Computed values

| Formula | Symmetry | System | Functional | Remark | Net spin on the atom (in its Voronoi cell) [electrons] |
|---|---|---|---|---|---|
| monoclinic hafnia | P21/c | pair made of a carbon-for-oxygen substitution and a magnesium-for-hafnium substitution, charge -1, spin 1/2, on the O site with 3 Hf at a mean 2.08 Å, about C1 symmetry, nucleus: O with 4 Hf at 2.15 to 2.22 Å, 2.65 Å from the atom with the most spin | r²SCAN on HSE06 geometries | this charge is never the stable one | 0.033 |